First-principles data

| Crystal | Symmetry | Method | Formation energy [eV/atom] |
|---|---|---|---|
| Ba2CaMgZn2Se6 | C2/m | SOGGA | -1.4 |